First-principles data

Compound & Case & Theory & Remark & In 1s binding energy shift without final-state effects, relative to the In average in the defect-free film [eV] & Initial-state chemical shift of the In 1s XPS binding energy from the same atom's defect-free value [eV] \\
\hline
reduced-density amorphous InGaZnO4 (ρ = 4.75 g cm⁻³) & In atom (bonded to 5 O; to 4 O without the defect; 2.72 Å from the defect) at interstitial H (charge -1; as a hydroxyl; nearest metals Zn at 2.4 Å, In at 2.7 Å, Ga at 3.0 Å, Zn at 3.4 Å and Zn at 4.0 Å) & r2SCAN & not checked against measurements; a learned potential made the glass; metals trap two of the electrons, and in HSE06 such forms are almost never as stable as charge +1; includes a lasting rearrangement of the glass; without the cell's charged background, about 0.2 eV higher per unit of positive charge; with the core hole its sign may differ & -0.22 & -0.57 \\